Compound  Space group  Case  Method  Result
triclinic H₃POCl₂  P1, no. 1  -  r²SCAN+D4  energy of formation -0.73 eV per atom
ZrV4As2  P42/mnm  double counting: fixed, kelvin: 600  PBEsol+DMFT at 600 K with a fixed double counting, paramagnetic  paramagnet's gap by DMFT 0.0 eV; mass enhancement by DMFT 1.3; electronic heat capacity coefficient γ by DMFT, per formula unit 14.5 mJ/(mol K²); paramagnet's largest lasting local moment along one axis by DMFT 0.2 μB; largest instantaneous local moment along one axis by DMFT 1.88 μB